Ti₂Mn₄NiAl₃ in R3̄m, double counting: fixed, bands: r2scan, kelvin: 600 by r²SCAN+DMFT at 600 K with a fixed double counting, paramagnetic → paramagnet's gap by DMFT 0.0 eV, paramagnet's largest lasting local moment along one axis by DMFT 1.03 μB, largest instantaneous local moment along one axis by DMFT 2.10 μB
LiFe3Pd4Al8 in R-3m, double counting: fixed, bands: pbesol, kelvin: 600 by PBEsol+DMFT at 600 K with a fixed double counting, paramagnetic → paramagnet's gap by DMFT 0.0 eV, mass enhancement by DMFT 2.46, electronic heat capacity coefficient γ by DMFT, per formula unit 57.7 mJ/(mol K²), paramagnet's largest lasting local moment along one axis by DMFT 1.06 μB, largest instantaneous local moment along one axis by DMFT 1.86 μB
Sc₄Fe₇Si in P3̄m1, double counting: fixed, bands: pbesol, kelvin: 600 by PBEsol+DMFT at 600 K with a fixed double counting, paramagnetic → paramagnet's gap by DMFT 0.0 eV, mass enhancement by DMFT 2.29, electronic heat capacity coefficient γ by DMFT, per formula unit 113.4 mJ/(mol K²), paramagnet's largest lasting local moment along one axis by DMFT 1.01 μB, largest instantaneous local moment along one axis by DMFT 2.04 μB
Co₃Ni₄Ge in R3̄m, double counting: fixed, bands: r2scan, kelvin: 600 by r²SCAN+DMFT at 600 K with a fixed double counting, paramagnetic → paramagnet's gap by DMFT 0.0 eV